Calculated properties

Tl4SiC4 [P63mc] by r²SCAN => mass per unit volume 9.472 g/cm^3, mean distance to the closest neighbouring atom 2.175 Å, unit-cell edge length a 3.671 Å, lattice constant c 26.84 Å, d_avg (Tl site to first-shell neighbours) 2.400 Å
rhombohedral CaTl2Se2O8 [R-3m] by PBEsol => formation energy -1.24 eV per atom
tetragonal V2ReAl [P4_2/mmc] by PET-OMat-S (machine-learned potential) => polycrystalline shear modulus in the Voigt-Reuss-Hill approximation 91.82 GPa, Hill Young's modulus E_H 238.8 GPa, elastic modulus C11 316.7 GPa, elastic modulus C12 140.2 GPa, elastic modulus C13 120.4 GPa, elastic modulus C33 407.8 GPa
keatite (SiO2) [P4_32_12], uniaxial strain ε = +1.5% along [001] by CHGNet 0.3.0 (machine-learned potential) => elastic strain energy 0.383 meV/atom, σ (uniaxial, tension positive) 0.683 GPa
CeSF [P4/nmm], -0.75% biaxial strain in the (001) plane by PBEsol => spin polarization near E_F 95.26 %, largest on-site spin moment 0.860 Bohr magnetons, elastic strain energy 1.002 meV/atom, average in-plane stress (σ_xx + σ_yy)/2 (tensile > 0) -1.283 GPa
trigonal Mg4S2SeTe [P3m1], ε_biax = +2% in the (0001) plane, all other strains zero by HSE06@PBE => calculated bandgap 2.25 eV
orthorhombic ScCrO4 [Cmcm] by LDA (remark: doubtful: it includes the strain energy of another functional's geometry) => formation energy -2.74 eV per atom
cubic ZnCdAl4O8 [F-43m], 8 GPa by LDA => calculated direct band gap 3.438 eV
rhombohedral In2Al5P3As4 [R3m], 3 GPa by EV93 => m_h* (harmonic average over directions) 0.321 m0
SrAu3Pb [P4/nmm] by r²SCAN => mass per unit volume 11.72 g/cm^3, mean distance to the closest neighbouring atom 2.911 Å, unit-cell edge length a 6.452 Å, lattice constant c 6.030 Å, avg. NN distance at the Pb site (5 neighbors) 2.787 Å
orthorhombic NiCu5Pd3 [Imm2] by LDA => density of states within about 0.2 eV of the Fermi energy 0.651 states/eV per atom
monoclinic Na2AlScTe4 [P2/m] by PBEsol => lowest optical phonon frequency at Γ (imaginary shown as negative) 42.29 cm-1
BaSrSnBiO6 [F-43m] by WC => calculated bandgap 0.00 eV
Cs2AlH5 [P4/mmm] by r²SCAN => formation energy -0.32 eV per atom
monoclinic Mg3SnSi2O8 [C2/m] by HSE06 => calculated bandgap 3.21 eV
monoclinic Ca3Cd2AsP3 [Cm] by WC => calculated bandgap 0.00 eV
trigonal Pb2Sb2S3Po2 [P-3m1] by rVV10 (remark: doubtful: the gap is so narrow that the bands may be crossed or inverted) => calculated direct band gap 0.041 eV
tetragonal CoPd4Ni2Cu [P4mm] by PBEsol => average volume per atom 12.7 Å^3/atom
rhombohedral Ti2VMo2 [R-3m] by LDA (remark: doubtful: it includes the strain energy of another functional's geometry) => formation energy -0.08 eV per atom
tetragonal Ti5RuFe4 [P4/mmm] by SCAN (remark: doubtful: it includes the strain energy of another functional's geometry) => formation energy -0.49 eV per atom
PbCdTe2 [Amm2] by rev-vdW-DF2 (remark: doubtful) => average Fermi velocity 3.411 10⁵ m/s
monoclinic TiSi3O8 [P2/m], under biaxial strain of +1% in the (001) plane by r²SCAN (remark: doubtful) => effective mass of electrons 1.21 m0
Co3Ag4Cu5 [P3m1] by HSE06 => density of states within about 0.4 eV of the Fermi energy 0.266 states/eV per atom, spin polarization near E_F -13.31 %, largest on-site spin moment 2.299 Bohr magnetons
rhombohedral Ag2TiBr6 [R-3] by vdW-DF-C09 (remark: doubtful) => effective mass of electrons 1.33 m0
Ti12CO3N2 [Cmm2], at 5 GPa by HSE03 => density of states within about 0.4 eV of the Fermi energy 0.412 states/eV per atom
tetragonal Sr2FeIr4Ge3 [P-4m2], uniaxial strain ε = -0.75% along [110] by PBEsol => density of states within about 0.2 eV of the Fermi energy 0.585 states/eV per atom, spin polarization near E_F -33.80 %, largest on-site spin moment 2.742 Bohr magnetons, elastic strain energy 0.509 meV/atom, σ (uniaxial, tension positive) -1.152 GPa
C18H8B2N4O4 [P-1], at 3 GPa by HSE06+D3(BJ) => effective mass of electrons 2.03 m0
CaMg5Se6 [C2/m] by HSE06 => formation energy -1.52 eV per atom
rutile TiO2 by PBEsol => calculated bandgap 1.87 eV [expt.: band gap 3.05 eV (rutile, 298 K)]
tetragonal YZnSn2 [P4/nmm] by PET-OMAD-S (machine-learned potential) => formation energy -0.53 eV per atom
Ti3AuIn2 [P4/mmm] by HSEsol => density of states within about 0.2 eV of the Fermi energy 0.575 states/eV per atom
TiW2CrN4 [P3m1], P3m1 order with 4% unlike pairs by HSE06 => calculated bandgap 0.00 eV